Calculated properties

HSE06 on r2SCAN geometries run on amorphous InGaZnO4 of low density (5.53 g/cm³), O atom (bonded to 2 Ga and 1 Zn; 3.34 Å from the defect) at an O vacancy (charge 0; the missing O was bonded to 1 Ga and 3 Zn; nearest metals Zn at 1.7 Å, Ga at 1.8 Å, Zn at 2.2 Å, Zn at 3.3 Å and Zn at 3.5 Å) (remark: such values missed their lab check; a learned potential made the glass) finished: quadrupole coupling C_Q of ¹⁷O = 5.71 MHz